compound  space group  system  functional  remark  result  experiment
monoclinic Cs3Bi3Se5S  Cm  -  r²SCAN  -  density 5.963 g/cm^3; avg. NN distance r_NN 3.082 Å; a 7.455 Å; b-axis lattice constant 12.91 Å; cell length c 8.767 Å; lattice angle β of the conventional cell 106.5 deg  -
Hf2Nb2NiPd  P4mm  -  r²SCAN  -  density 11.25 g/cm^3; avg. NN distance r_NN 2.717 Å; mean interatomic distance between palladium and its 14 nearest neighbouring atoms 2.983 Å; mean interatomic distance between nickel and its 14 nearest neighbouring atoms 2.962 Å  -
tetragonal MgNi2Al  P4/mmm  -  r²SCAN  -  density 5.598 g/cm^3; avg. NN distance r_NN 2.533 Å; a 4.173 Å; cell length c 2.874 Å; average of the 8 shortest interatomic distances from the Ni site 2.533 Å  -
cubic AgCoP  F-43m  -  r²SCAN  -  density 7.170 g/cm^3; avg. NN distance r_NN 2.459 Å; a 5.680 Å; average of the 4 shortest interatomic distances from the Ag site 2.459 Å  -
cubic copper(II) oxide (CuO)  F-43m  -2.4% uniaxial deformation along [110]  r²SCAN  -  density 5.963 g/cm^3; avg. NN distance r_NN 1.931 Å; minimum first-shell coordination distance d_min of Cu 1.931 Å; d_max from Cu to its first coordination shell 1.932 Å; mean lateral strain ε_lat 1.050 %  unstrained CuO (tenorite, C2/c): density 6.4 g/cm³
MnCoF6  R-3  -  r²SCAN  not the ground state  density 4.000 g/cm^3; avg. NN distance r_NN 1.842 Å; a 4.990 Å; cell length c 13.16 Å; average of the 6 shortest interatomic distances from the Co site 1.995 Å  -
rhombohedral GeSc2STe3  R3m  -  r²SCAN+rVV10  -  density 5.238 g/cm^3; avg. NN distance r_NN 2.759 Å; a 3.934 Å; cell length c 40.97 Å; average of the 6 shortest interatomic distances from the Sc site 2.786 Å  -
B1 lead(II) telluride  -  +2.25% uniaxial deformation along [110]  r²SCAN  -  density 7.900 g/cm^3; avg. NN distance r_NN 3.265 Å; minimum first-shell coordination distance d_min of Te 3.265 Å; d_max from Te to its first coordination shell 3.284 Å; mean lateral strain ε_lat -0.676 %  unstrained PbTe (altaite, Fm-3m): density 8.16 g/cm³ (293 K)